First-principles data

- Co₈In(001) in #139, 5.3 Å slab: HSE06 hybrid DFT (remark: doubtful: the cells may be in different spin or electronic states, so their differences needn't come from the stated change) net magnetic moment 1.7 μB/atom